Calculated properties

- KMn$_{2}$Cd$_{2}$As$_{3}$ (R3m): r²SCAN+rVV10 volume 24.1 Å³/atom
- EuIF (R$\bar{3}$m): r²SCAN+rVV10 volume 28.3 Å³/atom